When KCl(110)/Cu2O(110) is calculated with r2SCAN+rVV10, the shortest distance across is 2.15 Å and the interface dipole is -1.67 eV. We ran DFT (r2SCAN) on LiN3Si2 (#169) and found that its volume is 9.5 Å³/atom. When CsK2LuNb2O8 (#147) is calculated with DFT (r2SCAN), the net moment is 0.00 μB/atom. When the Ir(111)–Nb2O5(100) interface is calculated with r2SCAN+rVV10, the spacing is 2.03 Å. We ran r2SCAN+rVV10 on NaF(100)/KBr(100) and found that its work of separation is 0.214 J/m², its shortest distance across is 2.83 Å and its interface dipole is -0.787 eV. When Pd(100)/TaN(10-11) (P-6m2), coincidence cell 3 is calculated with r2SCAN+rVV10, the work of separation is 5.25 J/m², the shortest distance across is 2.50 Å and the contact potential is 0.899 eV. When the Fe(110)–tetragonal zirconia-structured ZrO2(001) interface is calculated with r2SCAN+rVV10 with HSE06 band edges, the electron barrier is 1.24 eV. When Au(111)/ZnWO4(010) is calculated with r2SCAN+rVV10 (remark: this method failed a lab check: work of separation), the work of separation is 0.594 J/m². We ran r2SCAN+rVV10 with HSE06 band edges on the InSe(0001) (P-6m2)/BiOI(001) heterojunction and found that its valence offset (film less substrate) is 1.30 eV and its conduction offset (film less substrate) is 0.388 eV. We ran r2SCAN+rVV10 with HSE06 band edges on I4/mmm BaO2(001) on I4/mmm SrO2(001) and found that its valence offset (film less substrate) is 0.289 eV and its conduction offset (film less substrate) is -0.559 eV. We ran r2SCAN+rVV10 with HSE06's edges on N2Y3 (#166) and found that its Schottky barrier for electrons against GaN(10−10) by r2SCAN+rVV10 with HSE06's edges is 1.00 eV and its Schottky barrier for holes against GaN(10−10) by r2SCAN+rVV10 with HSE06's edges is 2.25 eV. We ran r2SCAN+rVV10 on FeAl3Si2(001)/Ba2SnO4(001) and found that its shortest distance across is 1.81 Å and its interface dipole is 4.11 eV.